With MACE-MPA-0 (machine-learned potential), we obtain for TaVGe (#189) a volume of 15.2 A^3/atom.
With HSE06 hybrid DFT, we obtain for SnGe<sub>5</sub> (#44) ((010) plane strained biaxially by +1.5%) a volume of 25.4 A^3/atom.
Calculations on Sc<sub>4</sub>Cu<sub>3</sub>Ru (#229) with DFT (PBEsol) yield a volume of 16.4 A^3/atom.
With r2SCAN meta-GGA, we obtain for Ag3C3N3Te2S (Cm) a volume of 27.0 A^3/atom.